Simulation summary

- Ti2CAs(11-20) slab [R-3m], 6.3 Å film: GGA-PBEsol surface energy 2.1 J/m²
- MgZn7S5Se3 [P3m1], neutral antisite S on the Se sublattice (site 3 of 3), 48-atom cell: HSE06 calculated max. energy gap near EF 2.713 eV, calculated energy separation between the highest filled and lowest empty states 2.713 eV
- Sc2Ga2GeO8 [C2/m], neutral O vacancy (next to 2 Ga and 1 Ge), 26-atom cell, from the pure elements: r2SCAN+rVV10 energy of formation 5.7 eV
- MgAu2Sn(110) slab [Fm-3m], 9.5 Å film: HSE06 work function 4.3 eV